First-principles data

TaNb3P4 (#25), Zr substituting for Nb (Zr_Nb) (site 3 of 3), doped at 1 in 12, biaxially strained by -1.2% in the (010) plane (tetragonal {100}) by PBEsol (remark: doubtful: the average over energy may be far from the value at the Fermi level itself, and can even change the other way) => density of states within about 0.4 eV of the Fermi energy 0.342 states/eV per atom